Computed values

## V3CP(001) slab (Pnma)
DFT-r2SCAN results
work function Φ: 4.0 eV

## Y2SbTe2(100) slab (Ibam)
DFT-r2SCAN results
work function Φ: 4.7 eV

## CrRu6Ga4Al(132) slab (Immm)
DFT-r2SCAN results
work function Φ: 4.7 eV

## Ti2MnNiSi2(110) slab (Pmn21)
r²SCAN+rVV10 results
work function Φ: 4.2 eV

## Th4AuAs3(101) slab (Cmcm)
r²SCAN+rVV10 results
work function Φ: 3.2 eV

## Mn2Ni2GaAs(100) slab (P21/m)
DFT-r2SCAN results
work function Φ: 3.9 eV

## Sc2SbSe (Pmmn), (101) surface
DFT-r2SCAN results
work function Φ: 4.2 eV

## LaCr2Th2N6(001) slab (I4/mmm)
DFT-PBEsol results
work function Φ: 1.7 eV